Ta2Mo5 (space group I4/mmm) by HSE12s -> calculated band gap 0.00 eV